Calculated properties

When W3NaC2N2 (P-3m1) is calculated with DFT (r2SCAN) (remark: the magnetic order is undecided), the net magnetization is 0.00 μB/atom.